First-principles data

crystal & case & theory & remark & result \\
\hline
amorphous oxide of Ga and Zn in the atomic ratio 1:2 & Ga atom (with a share of the trapped electrons; neighbours O at 1.88, 2.06, 2.07 and 2.12 Å; nearest metal Zn at 2.47 Å; 1.58 Å from the defect) at an O vacancy (charge 0; the missing O was bonded to 1 Ga and 2 Zn; nearest metals Zn at 1.3 Å, Ga at 1.6 Å, Zn at 2.2 Å, Zn at 3.4 Å and Ga at 3.4 Å) & HSE06 ΔSCF on r²SCAN geometries & not checked against measurements; a learned potential made the glass & core-level Ga 2p binding-energy shift (relative to its element's mean in the defect-free film) -0.26 eV \\
reduced-density amorphous InGaZnO$_{4}$ (ρ = 4.75 g cm⁻³) & nearest metal to an H on metal at an O vacancy holding two H (charge 0) & r²SCAN ΔSCF & not checked against measurements; a learned potential made the glass; some sites include a lasting rearrangement of the glass & core-level Ga 2p binding-energy shift (relative to its element's mean in the defect-free film, mean over 8 sites where that is Ga) 0.01 eV; core-level Ga 2p binding-energy shift (relative to its element's mean in the defect-free film, lowest of 8 sites where that is Ga) -0.24 eV; core-level Ga 2p binding-energy shift (relative to its element's mean in the defect-free film, highest of 8 sites where that is Ga) 0.29 eV; scatter (1σ) of the core-level Ga 2p binding-energy shift (over 8 sites where that is Ga) 0.18 eV; core-level In 3d binding-energy shift (relative to its element's mean in the defect-free film, mean over 6 sites where that is In) 0.13 eV; core-level In 3d binding-energy shift (relative to its element's mean in the defect-free film, lowest of 6 sites where that is In) -0.12 eV \\
amorphous oxide of Ga and Zn in the atomic ratio 2:1 & Ga atom (neighbours O at 1.80, 1.84, 1.87 and 1.88 Å; nearest metal Ga at 2.93 Å; 2.28 Å from the defect) at interstitial H (charge +1; as a hydroxyl; nearest metals Ga at 2.3 Å, Ga at 2.4 Å, Ga at 2.6 Å, Ga at 3.3 Å and Ga at 3.3 Å) & HSE06 ΔSCF on r²SCAN geometries & not checked against measurements; a learned potential made the glass; without the cell's charged background, about 0.2 eV higher per unit of positive charge & core-level Ga 2p binding-energy shift (relative to its element's mean in the defect-free film) 0.09 eV \\
Ga$_{2}$O$_{3}$ (amorphous) & Ga atom (neighbours O at 1.85, 1.87 and 1.91 Å; H at 1.54 Å; nearest metal Ga at 3.02 Å; 1.54 Å from the defect) at interstitial H (charge -1; as H on metal; nearest metals Ga at 1.5 Å, Ga at 2.2 Å, Ga at 2.7 Å, Ga at 2.8 Å and Ga at 2.9 Å) & HSE06 ΔSCF on r²SCAN geometries & not checked against measurements; a learned potential made the glass; usually not the lowest form at this charge; without the cell's charged background, about 0.2 eV higher per unit of positive charge & core-level Ga 2p binding-energy shift (relative to its element's mean in the defect-free film) -0.32 eV \\
In-Ga-Zn oxide (amorphous, 1:3:6 metal atomic ratio) & Ga atom (neighbours O at 1.80, 1.81, 1.85 and 1.86 Å; nearest metal Zn at 2.97 Å; 2.17 Å from the defect) at interstitial H (charge +1; as a hydroxyl; nearest metals Ga at 2.2 Å, Zn at 2.3 Å, Zn at 2.3 Å, Zn at 2.7 Å and Zn at 2.8 Å) & LAK ΔSCF on r²SCAN geometries & not checked against measurements; a learned potential made the glass; includes a lasting rearrangement of the glass; without the cell's charged background, about 0.2 eV higher per unit of positive charge & core-level Ga 2p binding-energy shift (relative to its element's mean in the defect-free film) 0.04 eV \\
In-Ga-Zn oxide (amorphous, 2:3:1 metal atomic ratio) & Ga atom (neighbours O at 1.86, 1.89, 2.01 and 2.17 Å; H at 1.62 Å; nearest metal In at 3.28 Å; 1.62 Å from the defect) at an O vacancy holding one H (charge -1; as H on metal; the missing O was bonded to 2 In and 2 Ga; nearest metals Ga at 1.8 Å, In at 2.4 Å, Ga at 2.5 Å, In at 3.1 Å and In at 3.3 Å) & LAK ΔSCF on r²SCAN geometries & not checked against measurements; a learned potential made the glass; it may ionize in a larger cell; metals trap two of the electrons, and in HSE06 such forms are almost never as stable as charge +1; without the cell's charged background, about 0.2 eV higher per unit of positive charge & core-level Ga 2p binding-energy shift (relative to its element's mean in the defect-free film) 0.17 eV \\
amorphous oxide of Ga and Zn in the atomic ratio 5:1 & Ga atom (with a share of the trapped electrons; neighbours O at 1.90, 1.93 and 2.05 Å; nearest metal Ga at 2.49 Å; 1.74 Å from the defect) at an O vacancy (charge 0; the missing O was bonded to 3 Ga; nearest metals Ga at 1.5 Å, Ga at 1.7 Å, Ga at 2.4 Å, Ga at 3.1 Å and Ga at 3.4 Å) & LAK ΔSCF on r²SCAN geometries & not checked against measurements; a learned potential made the glass & core-level Ga 2p binding-energy shift (relative to its element's mean in the defect-free film) -0.26 eV \\
In-Ga-Zn oxide (amorphous, 2:1:3 metal atomic ratio) & Ga atom (neighbours O at 1.90, 1.91, 1.92, 1.98 and 2.14 Å; nearest metal Zn at 2.78 Å), quenched structure 7, no defects & HSE06 ΔSCF on r²SCAN geometries & not checked against measurements; a learned potential made the glass & core-level Ga 2p binding-energy shift (relative to its element's mean in the defect-free film) 0.14 eV \\
amorphous In-Ga oxide (In:Ga = 2:1) & Ga atom (neighbours O at 1.83, 1.90 and 1.92 Å; H at 1.59 Å; nearest metal In at 3.18 Å; 1.59 Å from the defect) at an O vacancy holding two H (charge +2; as one H on metal and a hydroxyl; the missing O was bonded to 1 In and 2 Ga; nearest metals Ga at 2.0 Å, Ga at 2.1 Å, In at 2.4 Å, In at 3.0 Å and Ga at 3.7 Å) & LAK ΔSCF on r²SCAN geometries & not checked against measurements; a learned potential made the glass; without the cell's charged background, about 0.2 eV higher per unit of positive charge & core-level Ga 2p binding-energy shift (relative to its element's mean in the defect-free film) 0.25 eV \\
In-Ga-Zn oxide (amorphous, 1:4:1 metal atomic ratio) & Ga atom (with a share of the trapped electrons; neighbours O at 1.89, 1.90 and 1.93 Å; nearest metal In at 2.76 Å; 2.39 Å from the defect) at interstitial H (charge -1; as a hydroxyl; nearest metals Ga at 2.4 Å, Zn at 2.4 Å, Ga at 2.5 Å, Ga at 2.5 Å and In at 2.8 Å) & r²SCAN ΔSCF & not checked against measurements; a learned potential made the glass; metals trap two of the electrons, and in HSE06 such forms are almost never as stable as charge +1; without the cell's charged background, about 0.2 eV higher per unit of positive charge & core-level Ga 2p binding-energy shift (relative to its element's mean in the defect-free film) -0.34 eV \\
Si-I & defect pair of substitutional Ga and substitutional Pt, charge -1, atom: Ga with 3 Si at 2.39 to 2.41 Å and 1 Pt at 2.49 Å, part of the defect & r²SCAN ΔSCF & such values missed their lab check, which had only other elements; the ground state's spin is unsure; one k-point can split like atoms by about 0.3 eV; less sure, as charge may have moved towards the hole & core-level Ga 2p binding-energy shift (relative to Ga on Si's site at charge -1) 0.35 eV; final-state (screening) part of the Ga 2p shift (relative to Ga on Si's site at charge -1) 0.06 eV \\
amorphous oxide of Ga and Zn in the atomic ratio 1:5 & metal with a share of the trapped electrons at an O vacancy (charge 0) & r²SCAN ΔSCF & not checked against measurements; a learned potential made the glass & core-level Ga 2p binding-energy shift (relative to its element's mean in the defect-free film, mean over 17 sites where that is Ga) -0.32 eV; core-level Ga 2p binding-energy shift (relative to its element's mean in the defect-free film, lowest of 17 sites where that is Ga) -0.81 eV; core-level Ga 2p binding-energy shift (relative to its element's mean in the defect-free film, highest of 17 sites where that is Ga) 0.06 eV; scatter (1σ) of the core-level Ga 2p binding-energy shift (over 17 sites where that is Ga) 0.27 eV \\